Simulation summary

## pristine Mo(110), reaction Ru(tmm)(CO)3 → C7H5O3Ru* + H* (by C-H scission; Ru(tmm)(CO)3 = tricarbonyl(trimethylenemethane)ruthenium) at a full inhibitor layer of butanal (bound by butanal → C4H7O* + ½ H2; 5.9 per nm²), in-plane cell area 1.54 nm², pressure of the gas 10 Pa
transition-state theory on rev-vdW-DF2//r²SCAN+rVV10 results
remark: not checked against measurements; a higher saddle may lie on the way; an unconfirmed saddle; the inhibitors move aside, over an unknown barrier; with estimated vibrations
Arrhenius activation energy of the reaction from the adsorbed state at 250 °C: 3.20 eV
log10 k_fwd (k_fwd in s⁻¹, adsorbed reactant) at 250 °C: -20.1
log10 of the rate constant of the reverse reaction in s⁻¹ at 250 °C: 4.9
log10 of the reaction probability per surface collision at 250 °C: -35.2

## amorphous Si3N4 with 4.3 NH2 and 4.3 NH per nm², reaction [C2H2O2]H* + RuO4 → [C2H2O2]ORuO2(OH)* at a full inhibitor layer of acetic acid (bound by AcOH + NH2* → C2H3O2* + NH3; 4.3 per nm²), less one molecule per cell,, 1.16 nm² cell, gas at 10 Pa
transition-state theory on optB88-vdW//r²SCAN+rVV10 results
remark: not checked against measurements; its edge-sharing tetrahedra may be unusually reactive; one patch of a glass that a learned potential made; the slab has a lower form; with estimated vibrations
Arrhenius activation energy of the reaction from the adsorbed state at 250 °C: 1.26 eV
log10 k_fwd (k_fwd in s⁻¹, adsorbed reactant) at 250 °C: -0.3
log10 of the rate constant of the reverse reaction in s⁻¹ at 250 °C: -0.4
log10 of the reaction probability per surface collision at 250 °C: -9.7

## bare W(110), reaction HfCp(NMe2)3 → C11H22HfN3* + H* (by C-H scission; HfCp(NMe2)3 = (cyclopentadienyl)tris(dimethylamido)hafnium) at a full inhibitor layer of ethanol (bound by EtOH → C2H5O* + ½ H2; 6.7 per nm²), 1.48 nm² cell, gas at 10 Pa
transition-state theory on r²SCAN+rVV10 results
remark: not checked against measurements; an unconfirmed saddle; with estimated vibrations
Arrhenius activation energy of the reaction from the adsorbed state at 250 °C: 2.30 eV
log10 of the forward prefactor in s⁻¹ at 250 °C, with the adsorbed state as the initial state: 8.2
log10 k_fwd (k_fwd in s⁻¹, adsorbed reactant) at 250 °C: -14.0
log10 of the reaction probability per surface collision at 250 °C: -26.8

## methylated amorphous SiO2 with 2.8 × 10¹⁴ Si-CH3/cm² and 1.4 × 10¹⁴ OH/cm² (SiOCH model), reaction O-H* + Al(iBu)3 → O-Al(iBu)2* + isobutane (Al(iBu)3 = triisobutylaluminium), in-plane cell area 1.45 nm², pressure of the gas 10 Pa
transition-state theory on r²SCAN+rVV10 results
remark: this method missed its lab check on sticking probabilities; crowded by its periodic images; one patch of a glass that a learned potential made; the slab may have a lower form
Arrhenius activation energy of the reaction from the adsorbed state at 250 °C: 0.22 eV
log10 of the forward prefactor in s⁻¹ at 250 °C, with the adsorbed state as the initial state: 13.1
log10 k_fwd (k_fwd in s⁻¹, adsorbed reactant) at 250 °C: 11.0

## Cu2O(100) with 5.6 bridging OH per nm² (a model of copper's native oxide), reaction [C4H9S]* + Ru(tmm)(CO)3 → [C4H9S]Ru(tmm)(CO)2* + CO (Ru(tmm)(CO)3 = tricarbonyl(trimethylenemethane)ruthenium) at a full inhibitor layer of butanethiol (bound by BuSH + OH* → C4H9S* + H2O; 5.6 per nm²), 1.43 nm² cell, gas at 10 Pa
transition-state theory on r²SCAN+rVV10 results
remark: not checked against measurements; from a constrained structure, not a true saddle; with estimated vibrations
Arrhenius activation energy of the reaction from the adsorbed state at 250 °C: 5.96 eV
log10 of the forward prefactor in s⁻¹ at 250 °C, with the adsorbed state as the initial state: 12.9
log10 k_fwd (k_fwd in s⁻¹, adsorbed reactant) at 250 °C: -44.6
log10 of the reaction probability per surface collision at 250 °C: -59.5

## pristine Ru(0001), reaction Ru(tmm)(CO)3 → Ru(tmm)(CO)2* + CO* (Ru(tmm)(CO)3 = tricarbonyl(trimethylenemethane)ruthenium) at a full inhibitor layer of butylamine (bound by BuNH2 → C4H10N* + ½ H2; 2.5 per nm²), less one molecule per cell,, in-plane cell area 1.57 nm², pressure of the gas 10 Pa
transition-state theory on r²SCAN+rVV10 results
remark: not checked against measurements; with estimated vibrations
Arrhenius activation energy of the reaction from the adsorbed state at 250 °C: 0.16 eV
log10 of the forward prefactor in s⁻¹ at 250 °C, with the adsorbed state as the initial state: 13.1
log10 k_fwd (k_fwd in s⁻¹, adsorbed reactant) at 250 °C: 11.5
log10 of the rate constant of the reverse reaction in s⁻¹ at 250 °C: 10.3
log10 of the site-normalized forward reaction rate in s⁻¹ at 250 °C, treating the reaction as irreversible: 4.2

## 4H-SiC(0001), with one OH on each top Si atom, reaction OH* + aniline → NHPh* + H2O, 0.98 nm² cell, gas at 10 Pa
transition-state theory on optB88-vdW//r²SCAN+rVV10 results
remark: r2SCAN+rVV10 missed its lab check on sticking probabilities; a higher saddle may lie on the way; an unconfirmed saddle; on the hexagonally stacked one of this polytype's two terraces; with estimated vibrations
Arrhenius activation energy of the reaction from the adsorbed state at 250 °C: 3.43 eV
log10 k_fwd (k_fwd in s⁻¹, adsorbed reactant) at 250 °C: -20.3
log10 of the rate constant of the reverse reaction in s⁻¹ at 250 °C: -6.5
log10 of the reaction probability per surface collision at 250 °C: -31.2

## bare TiSi2 (C54) (001), reaction [C4H9S]* + Hf(NMe2)4 → NMe2* + [C4H9S]Hf(NMe2)3 (Hf(NMe2)4 = tetrakis(dimethylamido)hafnium) at a full inhibitor layer of butanethiol (bound by BuSH → C4H9S* + H*; 5.1 per nm²), less one molecule per cell,, in-plane cell area 1.57 nm², pressure of the gas 10 Pa
transition-state theory on rev-vdW-DF2//r²SCAN+rVV10 results
remark: not checked against measurements; from a constrained structure, not a true saddle; the slab has a lower form; the true top may be higher; with estimated vibrations
Arrhenius activation energy of the reaction from the adsorbed state at 250 °C: 2.47 eV
log10 k_fwd (k_fwd in s⁻¹, adsorbed reactant) at 250 °C: -15.7
log10 of the reaction probability per surface collision at 250 °C: -29.3

## a-Al2O3 with a surface OH coverage of 7.2 per nm², reaction [C2H5O]* + Mo(cht)(CO)3 → [C2H5O]Mo(cht)(CO)2* + CO (Mo(cht)(CO)3 = tricarbonyl(cycloheptatriene)molybdenum) at a full inhibitor layer of ethanol (bound by EtOH + OH* → C2H5O* + H2O; 5.4 per nm²), in-plane cell area 1.11 nm², pressure of the gas 10 Pa
transition-state theory on ωB97M-V//r²SCAN+rVV10 results
remark: not checked against measurements; a spectator ligand has slipped on or left its metal; an unconfirmed saddle; one patch of a glass that a learned potential made; the slab has a lower form; with estimated vibrations
Arrhenius activation energy of the reaction from the adsorbed state at 250 °C: 2.26 eV
log10 k_fwd (k_fwd in s⁻¹, adsorbed reactant) at 250 °C: -9.9
log10 of the rate constant of the reverse reaction in s⁻¹ at 250 °C: 5.2
log10 of the reaction probability per surface collision at 250 °C: -21.5

## amorphous TiO2 with 4.1 OH per nm², carrying the product of O-H* + MoF6 → O-MoF5* + HF (with that O pulled off the surface in the product's settled form), reaction MoOF5* + H2 → MoHOF4* + HF, 1.46 nm² cell, gas at 10 Pa
transition-state theory on HSE06-D3(BJ)//r²SCAN+rVV10 results
remark: not checked against measurements; one patch of a glass that a learned potential made; the adsorbed and transition states count from slightly different forms of the surface; the precursor's own reaction is doubtful; the reference surface relaxed to a lower form; the surface rearranged as it relaxed
Arrhenius activation energy of the reaction from the adsorbed state at 250 °C: 1.56 eV
log10 k_fwd (k_fwd in s⁻¹, adsorbed reactant) at 250 °C: -5.8

## clean TiN (100) facet, reaction RuO4 → RuO3* + O* at a full inhibitor layer of acetylacetone (enol) (bound by Hacac → C5H7O2* + ½ H2; 3.4 per nm²), in-plane cell area 1.78 nm², pressure of the gas 10 Pa
transition-state theory on optB88-vdW//r²SCAN+rVV10 results
remark: not checked against measurements; each molecule is taken to wait as the bound ion; from a constrained structure, not a true saddle; its electronic state is in doubt; the adsorbed precursor is ionized, so this holds only at about one per cell; the rate leaves out the wait in a deeper state, so may be far too fast; the top may be a constrained point on the way into the layer; with estimated vibrations
Arrhenius activation energy of the reaction from the adsorbed state at 250 °C: 1.06 eV
log10 k_fwd (k_fwd in s⁻¹, adsorbed reactant) at 250 °C: 1.8

## bare Ge(100) slab with buckled Ge–Ge dimers in p(2×2) periodicity, reaction B2H6 → B2H5* + H*, in-plane cell area 1.28 nm², pressure of the gas 10 Pa
transition-state theory on rev-vdW-DF2//r²SCAN+rVV10 results
remark: this method missed its lab check on sticking probabilities; a lower path may exist; other bonds change too
Arrhenius activation energy of the reaction from the adsorbed state at 250 °C: 0.56 eV
log10 k_fwd (k_fwd in s⁻¹, adsorbed reactant) at 250 °C: 6.9
log10 of the rate constant of the reverse reaction in s⁻¹ at 250 °C: 1.7
log10 of the site-normalized forward reaction rate in s⁻¹ at 250 °C, treating the reaction as irreversible: -1.0

## amorphous MoO3 with 4.1 OH per nm² (a model of molybdenum's native oxide), reaction Ru(tmm)(CO)3 → Ru(tmm)(CO)2* + CO (Ru(tmm)(CO)3 = tricarbonyl(trimethylenemethane)ruthenium) at a full inhibitor layer of (dimethylamino)trimethylsilane (bound by SiMe3(NMe2) + H* → SiC3H9* + C2H7N; 2.7 per nm²), 1.46 nm² cell, gas at 10 Pa
transition-state theory on HSE06-D3(BJ)//r²SCAN+rVV10 results
remark: not checked against measurements; one patch of a glass that a learned potential made; with estimated vibrations
Arrhenius activation energy of the reaction from the adsorbed state at 250 °C: 1.98 eV
log10 k_fwd (k_fwd in s⁻¹, adsorbed reactant) at 250 °C: -5.6
log10 of the rate constant of the reverse reaction in s⁻¹ at 250 °C: 10.6
k_B T² d ln k_des/dT for the gaseous product at 250 °C: 0.20 eV
common logarithm of k_des in s⁻¹ for the volatile product at 250 °C: 12.0
log10 of the reaction probability per surface collision at 250 °C: -19.3

## amorphous HfO2 with 6.7 OH per nm², reaction Ru(tmm)(CO)3 → Ru(tmm)(CO)2* + CO (Ru(tmm)(CO)3 = tricarbonyl(trimethylenemethane)ruthenium) at a full inhibitor layer of aniline (bound by aniline + OH* → C6H6N* + H2O; 4.2 per nm²), 1.19 nm² cell, gas at 10 Pa
transition-state theory on rev-vdW-DF2//r²SCAN+rVV10 results
remark: not checked against measurements; a surface atom is drawn up, over an unknown barrier; from a constrained structure, not a true saddle; one patch of a glass that a learned potential made; with estimated vibrations
Arrhenius activation energy of the reaction from the adsorbed state at 250 °C: 3.53 eV
log10 k_fwd (k_fwd in s⁻¹, adsorbed reactant) at 250 °C: -20.8
log10 of the reaction probability per surface collision at 250 °C: -35.3

## pristine Cu(110), reaction [C4H9S]* + Hf(NMe2)4 → NMe2* + [C4H9S]Hf(NMe2)3 (Hf(NMe2)4 = tetrakis(dimethylamido)hafnium) at a full inhibitor layer of butanethiol (bound by BuSH → C4H9S* + ½ H2; 5.6 per nm²), in-plane cell area 1.08 nm², pressure of the gas 10 Pa
transition-state theory on optB88-vdW//r²SCAN+rVV10 results
remark: not checked against measurements; a structure isn't fully relaxed; a surface atom is drawn up, over an unknown barrier; an inhibitor lifts off the surface, over an unknown barrier; from a constrained structure, not a true saddle; includes a rearrangement of the surface; the top may be a constrained point on the way into the layer; with estimated vibrations
Arrhenius activation energy of the reaction from the adsorbed state at 250 °C: 2.36 eV
log10 k_fwd (k_fwd in s⁻¹, adsorbed reactant) at 250 °C: -12.9
log10 of the reaction probability per surface collision at 250 °C: -25.5

## a-Ta2O5 with a surface OH coverage of 4.7 per nm², reaction O-H* + Mo(cht)(CO)3 → O-Mo(CO)3(cht·H)* (Mo(cht)(CO)3 = tricarbonyl(cycloheptatriene)molybdenum), in-plane cell area 1.27 nm², pressure of the gas 10 Pa
transition-state theory on ωB97M-V//r²SCAN+rVV10 results
remark: r2SCAN+rVV10 missed its lab check on sticking probabilities; one patch of a glass that a learned potential made; the saddle may be that of another motion; the slab has a lower form; with estimated vibrations
Arrhenius activation energy of the reaction from the adsorbed state at 250 °C: 1.62 eV
log10 k_fwd (k_fwd in s⁻¹, adsorbed reactant) at 250 °C: -2.8
log10 of the rate constant of the reverse reaction in s⁻¹ at 250 °C: 1.6
log10 of the site-normalized forward reaction rate in s⁻¹ at 250 °C, treating the reaction as irreversible: -4.7